First-principles data

Calculations on a neutral Ge-site vacancy in NbGe$_2$ (space group P3$_2$12, trigonal) (27 atoms per supercell) with WC yield an electronic DOS in a window of about ±0.4 eV centered on the Fermi energy of 0.384 states/eV per atom.
Calculations on a (111)-oriented surface of PdCd$_3$ (space group Pm-3m, cubic) (slab thickness = 9.6 Å) with PBEsol (remark: doubtful) yield an electronic DOS in a window of about ±0.2 eV centered on the Fermi energy of 0.519 states/eV per atom.
With rSCAN, we obtain for Zn replacing Ni (site 2 of 2) in CoNi$_3$Si$_8$ (space group C2/m, monoclinic) (1 of 9 replaced) an electronic DOS in a window of about ±0.4 eV centered on the Fermi energy of 0.231 states/eV per atom.
With r2SCAN, we obtain for a neutral Sb-site vacancy (site 1 of 2) in Al$_2$AsSb (space group Cm, monoclinic) (32 atoms per supercell) a total magnetic moment per cell of 1 μB and a maximum site-projected spin moment of 0.128 μB.
With PBE+D3(BJ), we obtain for Bi substituting for Se (next to 3 Mo) in TaMoS2Se2 (space group P3m1) (1 in 8) an electronic DOS in a window of about ±0.4 eV centered on the Fermi energy of 0.515 states/eV per atom.
With PBE, we obtain for the (110) surface of zinc-blende InSb (space group F-43m) (9.4 Å film) an EA of 3.9 eV. When it is measured, the electron affinity is 4.59 eV (single crystal, (110) face, photoelectric threshold minus gap).
With PBEsol, we obtain for Bi substituting for Cd in CdZn3S4 (space group P-43m) (1 in 4) a unit cell dimension a of 5.525 Å, a mean distance between the dopant and its 4 nearest neighbours of 2.713 Å and a lattice volume change on a per-atom basis of 2.695 %.
With r2SCAN+D4, we obtain for Al$_3$InSe$_4$ (space group P1, triclinic) a cell volume per atom of 27 Å³/atom.
Calculations on Pb$_4$S$_2$SeTe (space group P2/m, monoclinic) with HSE06@PBE yield a calculated widest band gap in the vicinity of the Fermi level of 0.633 eV and a calculated gap between the highest occupied and lowest unoccupied levels of 0.633 eV.
Calculations on Mn substituting for Mg (site 1 of 2) in MgZnO2 (space group Cm) (1 in 9) with LDA yield a total magnetic moment per cell of 5 μB and a maximum site-projected spin moment of 4.662 μB.
Calculations on SiSn (space group P3m1, trigonal) with PBEsol yield a calculated widest band gap in the vicinity of the Fermi level of 0.341 eV and a calculated gap between the highest occupied and lowest unoccupied levels of 0.341 eV.
With AM05, we obtain for a neutral H interstitial in SnSSe (space group I4$_1$md, tetragonal) (relative to the pure elements, supercell of 24 atoms) (remark: doubtful: it includes the strain energy of another functional's geometry) an E$_f$ of 0.3 eV.
With LDA, we obtain for Pd substituting for Ni (next to 4 Co, 4 Fe and 4 Ni) in MnFeCo3Ni3 (space group P4mm) (16.7% Pd) an electronic DOS in a window of about ±0.4 eV centered on the Fermi energy of 1.344 states/eV per atom, a DOS spin polarization near E$_F$ of -13.22 %, a total magnetic moment per cell of 22.94 μB and a maximum site-projected spin moment of 2.703 μB.
Calculations on NbSe$_2$ (space group P6$_3$/mmc, hexagonal) with PBE+D3(BJ) yield an electronic DOS in a window of about ±0.2 eV centered on the Fermi energy of 0.915 states/eV per atom.
Calculations on RhSi (space group P2$_1$/c, monoclinic) with RPBE yield an electronic DOS in a window of about ±0.4 eV centered on the Fermi energy of 0.155 states/eV per atom.
With PBE+D3(BJ), we obtain for a freestanding sheet of tetragonal LaOBiS$_2$ (2-layer) an average nearest-neighbor distance of 2.515 Å, a thickness excluding van der Waals radii of 24.84 Å and an average spacing between neighboring layers of 13.92 Å.